Computed values

CoNiAl₂ (110) surface in #123, 6.0 Å thick film
functional: PBEsol
density of electronic states g(E) within roughly 0.2 eV on either side of the Fermi level: 0.668 states/eV per atom

Nb₂AlN₃ in #12, oxygen substitutional on nitrogen (next to 3 Al and 3 Nb), substituted fraction x = 1/18
functional: PBEsol
density of electronic states g(E) within roughly 0.4 eV on either side of the Fermi level: 0.315 states/eV per atom